Calculated properties

r2SCAN gives orthorhombic SrLa₃MgAlO₈ (space group Amm2) a net moment of 0.00 μB/atom. r2SCAN predicts that rhombohedral Mg₃TeO₆ (space group R-3) has an energy of formation of -2.34 eV/atom. r2SCAN predicts that orthorhombic Ca₆Au₅ (space group Immm) has a density of 7.25 g/cm³, an energy above competing phases of 52 meV/atom, a cohesive energy of 3.45 eV/atom and a states at Fermi level of 0.73 per eV per atom. r2SCAN predicts that rhombohedral YNb₂Fe₉ (space group R-3m) has an energy of formation of -0.01 eV/atom. r2SCAN+rVV10 gives monoclinic Cu₂HgGeSe₃S (space group Cm) an energy of formation of -0.31 eV/atom. r2SCAN+U gives monoclinic Bi₅Fe₂O₁₂ (space group C2/m) a gain of the lowest order found, collinear or not, over the try's own of 0.0 meV per magnetic atom, a gain of a non-collinear order with the crystal held of 0.0 meV per magnetic atom, a gain of a non-collinear order over the lowest collinear one of 0.0 meV per magnetic atom, a gain of a non-coplanar order over the lowest flat or collinear one of 0.0 meV per magnetic atom, a lead of the lowest order, collinear or not, over parallel spins of 0.0 meV per magnetic atom and a magnetisation with spins free to turn of 0.41 T. r2SCAN predicts that monoclinic Li₂AgF₅ (space group C2/m) has an energy of formation of -2.10 eV/atom. HSE06 gives Cu2C3N6H6Br2 (space group P21/m) a computed band gap of 4.07 eV.